Calculated properties

According to DFT-r2SCAN, Zn2SnO4 (P4122) with 12.5% Ta substitution for Sn (1.5×10²¹ cm⁻³) (periodically repeated neutral dopants, lattice constants fixed at the undoped r2SCAN values, no SOC) (remark: the same calculation in HSE06 missed its lab check) has a calculated host band gap change from the same number of free electrons alone (jellium countercharge, no dopant atoms) of -0.021 eV, an optical gap widening in a charged cell of the undoped host with as many extra electrons and a uniform positive background of 1.362 eV, an optical effective mass for the same electron doping modelled by a uniform neutralising background instead of dopants of 0.469 m₀ and an intraband plasma frequency of the pure host at equal electron doping with a homogeneous neutralizing background of 2.13 eV.
According to RPBE//r²SCAN+rVV10, the reaction Zr(NMe2)* + F* + Ga(NMe2)3(g) → Zr(NMe2)2* + GaF(NMe2)2(g) at a top Zr atom (originally bonded to 6 F) on β-phase ZrF4(-111) (1.80 nm^2 surface supercell) (remark: not checked against measurements; a state may be metastable) has a reaction energy for uptake of the ligand of 1.08 eV.
According to r²SCAN+rVV10, the reaction N-H* + SiH3(NiPr2) → N-SiH3* + HNiPr2 (first ligand exchange) on GaN(10-10) terminated by Ga–NH2 and N–H groups (one per surface Ga and N, respectively) (slab area 0.99 nm² per cell) has a zero-point correction to the barrier height measured from the adsorbed reactants of -0.08 eV, a vibrational zero-point contribution to the saddle-point energy relative to the reactants at infinite separation of -0.06 eV, a zero-point correction to the adsorption energy of the unreacted molecule of 0.02 eV and a zero-point vibrational energy (ZPVE) correction to the energy of reaction, from separated reactants to separated products of 0.02 eV.
At the LAK on r²SCAN geometries level, an O atom (bonded to 3 In and 1 Ga; 3.64 Å from the defect) at interstitial H (charge -1; as H on metal; nearest metals In at 2.0 Å, In at 2.1 Å, In at 2.1 Å, In at 2.4 Å and In at 4.0 Å) in a-In-Ga-O (cation ratio In:Ga = 3:1) (remark: such values missed their lab check; a learned potential made the glass; usually not the lowest form at this charge) shows a ¹⁷O QCC (C_Q) of -1.88 MHz.
According to LAK on r²SCAN geometries, an O atom (bonded to 3 Ga; 2.58 Å from the defect) at interstitial H (charge +1; as a hydroxyl; nearest metals Ga at 2.5 Å, Ga at 2.6 Å, In at 2.8 Å, Ga at 2.8 Å and In at 2.9 Å) in amorphous In-Ga oxide (In:Ga = 1:5) (remark: such values missed their lab check; a learned potential made the glass) has a ¹⁷O QCC (C_Q) of 5.70 MHz.
At the r²SCAN on HSE06 geometries level, a N-for-O substitution next to an interstitial Li atom in monoclinic hafnium(IV) oxide (charge +1, spin 1/2, on the O site with 3 Hf at a mean 2.08 Å, about C1 symmetry, nucleus: O with 3 Hf at 2.07 to 2.15 Å and 1 Li at 2.27 Å, 2.67 Å from the atom with the most spin) (remark: this charge is never the stable one) shows a quadrupolar coupling constant χ of oxygen-17 of -1.21 MHz and a net spin within the atom's Voronoi cell of 0.042 electrons.
At the DFT-r2SCAN level, Si (Fd-3m) with Ti on 0.781% of the Si sites (3.9×10²⁰ cm⁻³) (periodic array of neutral dopants, at the undoped r2SCAN lattice, no spin-orbit coupling) (remark: not checked against measurements) shows a ΔE_C on doping, lowest sublevel of the split edge of -0.080 eV, a CB-edge spectral weight in the lowest split level of 63 %, a shift with doping of the next-to-lowest level of the split conduction band minimum (CBM) of 0.142 eV, a CB-edge spectral weight in the 2nd-lowest split level of 21 %, a dopant-induced energy shift of the third-lowest level arising from conduction-band-edge splitting of 0.242 eV and a third-lowest split CB-edge level spectral weight of 10 %.
According to HISS, As on Ga's site near the interface of HfO2 on GaAs(110) (1.1 Å into the GaAs from interface 2, the lower (110) face of GaAs against HfO2, at a site bonded to 3 As + 1 O) (remark: one site in one model; a metastable level in HSE06; includes a wider rearrangement of the stack; not converged with the cell's size; the same calculation in HSE06 missed its lab check) has a (0/-1) charge transition level above the VBM of GaAs of 1.47 eV.
At the r²SCAN on HSE06 geometries level, an Au-for-Sn substitution in rutile tin(IV) oxide (#136) (charge 0, spin 1/2, about C2h symmetry, nucleus: Sn with 6 O at 2.01 to 2.07 Å, 3.22 Å from the atom with the most spin, mean of 2 alike) (remark: the isotropic part lacks core polarization) shows a Fermi contact term of the ¹¹⁹Sn hyperfine interaction of 141 MHz and an axial component b of the tin-119 hyperfine tensor (A∥ = A_iso + 2b) of -6.72 MHz.
According to DFT-r2SCAN, In on Si's site next to interstitial Ni in diamond cubic Si (Fd-3m) (net spin 1 μB at charge 0 and 0 μB at charge -1, in a metastable form at charge -1) (remark: this method missed its lab check) has a (-/0) level relative to the valence band maximum of 0.50 eV and a (-/0) level's depth below the conduction band minimum of 0.27 eV.
At the rev-vdW-DF2 level, the reaction Ir(EtCp)(chd)* → Ir(cyclo[C(CHCH3)CHCHCHCH])(chd)* + H* on Ir(211) precovered with 1.6 (EtCp) per nm² (1.82 nm² cell, chd: 1,3-cyclohexadiene) (remark: this method missed its lab check on clean surfaces' barriers) shows an apparent activation energy relative to the gas-phase reactant of -2.24 eV.
According to rev-vdW-DF2, the band of the C-H stretch of CH bonded to two C and Ru (the lower in wavenumber of 2 such; 4 modes per cell) at the reacting site after the step RuCp2 → Ru(C5H5)* + C5H5* on bare Ru(0001) surface (supercell cross-section 1.0 nm²) (remark: not checked against measurements; the product may have lower forms) has an out-of-plane IR intensity per cell of 1.1 km/mol.
According to PBEsol on r²SCAN geometries, Zn migration by the vacancy mechanism in TiTaN2 (I41/amd) (an ordered alloy, on N's site, paired with a vacancy of N) (remark: not checked against measurements) has a binding energy of the solute–vacancy pair (positive values mean binding) of 0.79 eV.
At the r²SCAN+rVV10 level, the ligand transfer F* + SiHCl(CH3)2 → H* + SiFCl(CH3)2, which hands H to a top Al atom (originally bonded to 5 F) on α-AlF3(01-12) at its fivefold site (1.92 nm² cell) shows a hydrogen-aluminum distance in the transition-state geometry, for the bond that forms of 1.57 angstrom, a silicon-fluorine distance in the transition-state geometry, for the bond that forms of 1.91 angstrom, a Si-H separation at the saddle point (bond broken in the reaction) of 2.38 angstrom, a F-Al separation at the saddle point (bond broken in the reaction) of 2.36 angstrom and a lower-bound estimate of the imaginary harmonic frequency at the transition state of 126 cm⁻¹.
According to ωB97X-D3(BJ), gaseous NiCl2(tmeda)⁺ (quartet, cation of: dichloro(tetramethylethylenediamine)nickel) (remark: a ground state's spin is unsure) has a zero point energy (ZPE) of 6.348 eV.
At the r²SCAN+rVV10 level, (P, Li) co-doped anatase TiO2 (3 P_Ti + 1 Li_Ti in 16 f.u.) (most stable of the configurations tested, unstressed, P1 space group, axes in the ideal anatase setting with a ≤ b) (remark: not checked against measurements; includes local shifts around the defects) shows a mean Ti polar displacement along the a axis of 0.022 angstrom, an average Ti polar off-centering along b of 0.008 angstrom, a mean polar displacement Δ_Ti along c of 0.042 angstrom and an ionic polarization calculated from formal charges of 9.5 μC/cm².
According to ωB97M-V//ωB97X-D3(BJ), the entrance-channel complex of the gas-phase AlH(CH3)2 + SiH(CH3)3 → AlH2(CH3) + Si(CH3)4 exchange reaction (spin multiplicity 1) (remark: not checked against measurements) has a relative enthalpy ΔH at 298 K (isolated reactants taken as zero) of -33.3 kJ/mol.
According to HSE06 on r²SCAN+rVV10 geometries, the polar Pca2₁ phase of ZrO2 with 3.12 cat.% Y and 3.12 cat.% V (unstressed, one Zr30YVO64 SQS, +P to −P along the lowest unconstrained path located, 32 f.u. switched) (remark: not checked against measurements) has a switching barrier E_b of 15.7 meV per formula unit.
According to DD-RSH-CAM, a W-for-Zr substitution in hafnium zirconate (#65) (remark: this charge state isn't settled) has a nearest-neighbour W–O distance, charge state -4 of 2.05 angstrom and an off-centre displacement of the W atom at charge -4 of 0.27 angstrom.
At the DFT (LDA) level, Ge-doped orthorhombic Pbcn Hf0.75Zr0.25O2 with 3.12% of cation sites doped (cell and ions relaxed to zero stress, single Hf23Zr8GeO64 SQS cell) (remark: not checked against measurements) shows a calculated band gap E_g (counting any defect levels) of 4.18 eV.
According to LAK on r²SCAN geometries, an O atom (bonded to 4 Zn; 2.68 Å from the defect) at an O vacancy holding one H (charge -1; as H on metal; the missing O was bonded to 1 Ga and 3 Zn; nearest metals Zn at 1.3 Å, Ga at 1.7 Å, Zn at 2.0 Å, Zn at 2.1 Å and Zn at 3.2 Å) in a-Ga-Zn-O (cation ratio Ga:Zn = 1:2) (remark: such values missed their lab check; a learned potential made the glass; it may ionize in a larger cell; metals trap two of the electrons, and in HSE06 such forms are almost never as stable as charge +1) has a ¹⁷O QCC (C_Q) of 3.16 MHz.
At the r²SCAN+rVV10 level, AlEt3 adsorbed on bare wurtzite ZnO(10-10) (molecular adsorption, coverage 0.75 nm⁻²) (remark: not checked against measurements; counts from the monomer, though the vapour can be largely dimers) shows an E_slab+ads − E_slab − E_ads,free of -2.96 eV.
At the DFT-PBEsol level, the band of the antisymmetric Zr-O stretch of O bonded to Hf and two Zr (mixed with the skeletal bend at Hf bonded to three Cl and three O; one mode per cell) at the reacting site after the step O-H* + HfCl4 → O-HfCl3* + HCl on OH-terminated monoclinic ZrO2(001) (7.5 bridging OH nm⁻²) (supercell cross-section 1.1 nm²) (remark: not checked against measurements; the product may have lower forms; less sure, as it couples to atoms that were held; rough, from few k-points) shows an in-plane IR intensity per cell (x + y) of 230 km/mol.
According to DFT-HSE06, an Ir-for-B substitution in monoclinic Al7BN8 (#8) (ordered alloy, chemical potentials referenced to the elemental phases) (remark: a hybrid suits this metal reservoir poorly; not checked against measurements) has a formation energy at the VBM for charge state -2 of 10.91 eV, a formation energy at the VBM for charge state -3 of 15.34 eV and a formation energy at the VBM for charge state -4 of 20.28 eV.
According to LDA on r²SCAN+rVV10 geometries, a shorted metal-ferroelectric-metal structure of Pca2_1 ZrO2(001) with Ti-terminated TiN(111) as top and bottom electrodes (8 cation planes thick, rock-salt TiN strained to fit the film, abrupt single-domain model, polarization counted from cubic fluorite, with 1/2 O removed and 1/2 F added for each outermost cation at its top interface, polarized toward the top interface) (remark: not checked against measurements; includes any change in the interface's reconstruction) has an energy change from the stoichiometric interface (relative to O2 and F2 at 0 K, uncorrected) of 0.73 eV per O replaced.
According to r²SCAN with half a core hole, an O atom (neighbours Ga at 1.81 Å (which has 4 O), Ga at 1.82 Å (4 O), Ga at 1.92 Å (3 O); 3.01 Å from the defect) at an O vacancy (charge 0; the missing O was bonded to 3 Ga; nearest metals Ga at 1.6 Å, Ga at 1.6 Å, Ga at 2.7 Å, Ga at 3.1 Å and Ga at 3.6 Å) in Ga2O3 (amorphous) (remark: such values missed their lab check; a learned potential made the glass) has an O K-edge onset energy relative to that of the same atom in the defect-free cell of 0.16 eV and a shift in the center of gravity of the O K-edge absorption relative to the same atom without the defect of 0.08 eV.
According to rev-vdW-DF2//r²SCAN+rVV10, the removal of one surface atom as AlF3(g) on F/H-terminated AlN(10-10) (F on every top Al, H on every top N) with 8.6 HF nm⁻² adsorbed (0.93 nm^2 surface supercell) (remark: not checked against measurements; a rebuilt layer, which a real surface needn't reach; an upper bound) has a ΔE_rem (minimum over sites found, any ligands supplied by the surface) of 2.70 eV.
According to RPBE ΔSCF on r²SCAN+rVV10 geometries, an O atom (in ClMoO2; bonded to Mo, and to 2 Cu of the surface) of the adsorbed product of the step MoO2Cl2 → MoO2Cl* + Cl* on bare Cu(110) (coverage 0.93 per nm²) (remark: its lab check passed, but had no case like this; not fully relaxed in its magnetic state; the product may have lower forms) has a binding energy of the O 1s photoemission line (zero at the Fermi level, calibrated using one measured line) of 530.33 eV.
At the DFT (LDA) level, wurtzite-structure GaN containing 25 at.% beryllium and 25 at.% silicon relative to total cations (unstressed, one Ga24Be12Si12N48 SQS, +P to −P along the lowest unconstrained path located, 48 f.u. switched) (remark: not checked against measurements) shows a switching barrier E_b of 98.4 meV per formula unit.
According to DFT-PBEsol, the band of the bend of OH bonded to Si (mixed with the Si-O stretch of OH bonded to Si; motion of the slab's own bonds; one mode per cell) at the reacting site before the step O-H* + Ru(EtCp)(dmpd) → O-Ru(EtCp)* + Hdmpd (dmpd = 2,4-dimethylpentadienyl) on SiO2(101) (α-cristobalite, 4.9 single silanols/nm²) (supercell cross-section 1.6 nm²) (remark: such values missed their lab check in r2SCAN+rVV10) has a harmonic vibrational frequency of 991 cm⁻¹.
At the LAK on r²SCAN geometries level, a Ga atom (bonded to 4 O; 3.39 Å from the defect) at an O vacancy holding two H (charge 0; as two H on metals; the missing O was bonded to 3 Ga; nearest metals Ga at 1.7 Å, Ga at 1.9 Å, Ga at 2.3 Å, Ga at 3.3 Å and Ga at 3.4 Å) in a-Ga-Zn-O (cation ratio Ga:Zn = 5:1) (remark: such values missed their lab check; a learned potential made the glass; the sign means little, as η is near 1) shows a ⁷¹Ga quadrupole coupling constant (C_Q) of -15.4 MHz.
At the DD-r²SCAN level, a C-on-Si antisite defect next to a Ti-for-Si substitution in 4H-carborundum (ground-state structure at each charge state q) (remark: not checked against measurements) shows a relaxation volume for q = -1, E_F at the VBM of -2.8 Å3, a ΔV_rel (q = -1, E_F = E_C) of -3.2 Å3, a strain derivative of the defect formation energy, dE_f/dε, for biaxial tension in the (001) plane, q = -1, E_F at the VBM of 42 meV/%, a dE_f/dε for uniaxial stress ∥ [100] (ε > 0 in tension, q = -1, E_F = E_VBM, min. over orientations) of -29 meV/% and a maximum strain derivative of the defect formation energy over orientations, uniaxial tension along [100], charge state -1, Fermi level at the VBM of 41 meV/%.